| Formula | Symmetry | Case | Theory | Remark | Result | measured |
|---|---|---|---|---|---|---|
| AlInSi2S6 | P312, trigonal | - | rev-vdW-DF2 | - | volume 21 Å³/atom | - |
| Co5Ge3 | Cmmm, orthorhombic | - | DFT-LDA | - | density of states within about 0.2 eV of the Fermi energy 0.695 states/eV per atom; largest on-site spin moment 0.000 μB | - |
| NbW3Se6Te2 | P-6m2 | +1.6% uniaxial strain along [1-100] | HSE06+D3(BJ) | - | computed energy band gap 0.0 eV | - |
| Ni5AuAgIn5 | Cm, monoclinic | - | SG4 | - | density of states within about 0.4 eV of the Fermi energy 0.496 states/eV per atom | - |
| SrPtCuGa2 | P4/nmm | - | GGA-PBEsol | - | heat of formation -0.6 eV per atom | - |
| HfTi2PdNi3P4 | Pm, monoclinic | - | optB88-vdW | - | density of states within about 0.4 eV of the Fermi energy 0.387 states/eV per atom | - |
| GeSeO | P31, trigonal | - | GGA-PBEsol | - | θD from the mean sound velocity 250.6 K | - |
| RuNiSi | P4/nmm, tetragonal | - | rMS-RPBEl | - | heat of formation -0.4 eV per atom | - |
| Kr | Im-3m | - | LDA (VWN) | - | computed energy band gap 6.8 eV | Kr (solid, Fm-3m): band gap = 11.7 eV |
| MgSiN2 | Cm | - | vdW-DF-cx | doubtful | hole effective mass mh* harmonically averaged over directions 1.302 m₀ | - |
| C7H3ClN2O2 | P-1, triclinic | under 1.5 GPa pressure | DFT-LDA | doubtful | electron effective mass m* 7.70 m₀ | - |
| H4SnNCl3 | R3, rhombohedral | - | r2SCAN+rVV10 | - | elastic tensor component C33 14.67 GPa; elastic tensor component C44 8.85 GPa; Hill-averaged Poisson ratio 0.390; speed of sound (longitudinal, polycrystalline) 2.838 km s⁻¹; aggregate shear-wave velocity VS 1.207 km s⁻¹; θD from the mean sound velocity 151.8 K | - |
| Fe6Cu3PdNi2 | P4/mmm, tetragonal | - | HSE06 hybrid DFT | doubtful: it includes the strain energy of another functional's geometry | heat of formation 0.0 eV per atom | - |
| YScGaN3 | Imm2, orthorhombic | - | PET-OMAD-S+D3(BJ) (machine-learned potential) | - | frequency of the lowest Γ-point optical mode (negative values denote imaginary frequencies) -147.9 1/cm | - |
| HfTaSnTe6 | P3m1 | - | r2SCAN+D3(BJ) | - | volume 30 Å³/atom | - |
| Mg3Zn2STe4 | R3m | - | PET-OMAD-S (machine-learned potential) | - | heat of formation -0.7 eV per atom | - |
| NbCu7 | Fm-3m, cubic | - | GGA-PBEsol | - | volume 12 Å³/atom | - |
| Pb2Sn2S3Se | R-3m, rhombohedral | - | HSE06 hybrid DFT | - | computed energy band gap 0.2 eV | - |
| Au3Ni4In2 | C2/m, monoclinic | biaxially strained by +1% in the (001) plane | HSE03+SOC | - | computed energy band gap 0.0 eV | - |
| VTe3 | P21/m, monoclinic | - | r2SCAN+rVV10 | - | density of states within about 0.2 eV of the Fermi energy 0.501 states/eV per atom; spin polarisation in the vicinity of the Fermi level 28.37 %; largest on-site spin moment 1.198 μB | - |
| In2PbC | P63/mmc | on the lattice of In2SnC | BEEF-vdW | - | density of states within about 0.2 eV of the Fermi energy 0.315 states/eV per atom | - |
| MgTaPdAu | P4mm, tetragonal | - | SCAN+rVV10 | - | computed energy band gap 0.0 eV | - |
| Rb2PdPtO4 | C2, monoclinic | ordered C2 structure | SevenNet-0 (machine-learned potential) | - | heat of formation -1.0 eV per atom | - |
| MnNiTe | R3m, rhombohedral | - | SevenNet-0 (machine-learned potential) | - | θD from the mean sound velocity 260.1 K | - |